First-principles data

HSE predicts that CdHgS2 (P3m1) (P3m1 order with 50% unlike pairs) (remark: doubtful: it includes the strain energy of another functional's geometry) has a total energy with respect to the P3m1 configuration with 33% unlike-atom pairs of 0.345 meV/atom.
SevenNet-l3i5+D3(BJ) (machine-learned potential) gives MgZnO2 (P3m1) (P3m1 order with 50% unlike pairs) a total energy with respect to the P3m1 configuration with 33% unlike-atom pairs of -2.113 meV/atom.